Calculated properties

Compound	Symmetry	Case	Method	Defect formation enthalpy ΔHf [eV]
Ca4InZn3	I4/mmm	neutral V_Ca, supercell size: 32 atoms, reference: pure elements	MACE-MPA-0 (machine-learned potential)	1.57
Se6TeZn7	Imm2	neutral V_Zn (site 3 of 4), supercell size: 28 atoms, reference: pure elements	PET-OMat-S+D3(BJ) (machine-learned potential)	2.21